Computed values

Formula & Space group & Case & Theory & Ionization energy [eV] \\
\hline
Ag2Ga2TeSe3 & C2 & (110) surface, ending in Ag over Se, from the bulk band edges & HSE & 5.50 \\